Computed values

formula & space group & system & functional & total magnetic moment per cell [μB] & largest atomic spin magnetic moment [μB] & largest orbital moment magnitude on any atom [μB] \\
\hline
monoclinic calcium metavanadate (CaV$_2$O$_6$) & C2/m & Ti substituting for vanadium, 1 in 6 & PBEsol+SOC & 0.999 & 0.363 & 0.002 \\